Computed values

Crystal, Space group, Method, Result
Bi₅La₈As, I4̄, r2SCAN+rVV10, calculated band gap 0.0 eV
La2CoIr, Amm2, DFT (r2SCAN), states at the Fermi level 0.64 per eV per atom
C₂H₂Cl₂N₂PbS₂, P2₁2₁2₁, r2SCAN+rVV10, mean Bader charge (Pb) 1.30 e; mean Bader charge (C) 0.27 e; mean Bader charge (N) -0.78 e; mean Bader charge (H) 0.36 e; mean Bader charge (S) 0.19 e; mean Bader charge (Cl) -0.69 e
ScYGdSbO₇, Imma, DFT (r2SCAN), electron effective mass 0.61 m_e
SrNiRuB2, I-4m2, DFT (r2SCAN), field gradient Vzz (B) 1.16 ×10²¹ V/m²; field gradient's asymmetry (B) 0.78; quadrupole coupling size (B) 1.14 MHz; highest NQR line (B) 0.626 MHz
BiAsTe₃, P2₁/m, r2SCAN+rVV10, gap slope with pressure -55.9 meV/GPa; calculated gap slope with log volume 1.62 eV; calculated least direct gap slope with log volume 1.67 eV; hydrostatic bulk modulus 28.9 GPa
PuAgLi₂Br₈, P1̄, r2SCAN+U, volume 30 Å³/atom
MnFe₃Sb₂P₆O₂₄, P1, r2SCAN+U, elastic constant (C11) 107 GPa; elastic constant (C12) 15.9 GPa; elastic constant (C13) 43.3 GPa; elastic constant (C22) 85.3 GPa; elastic constant (C23) 44.2 GPa; elastic constant (C33) 95.7 GPa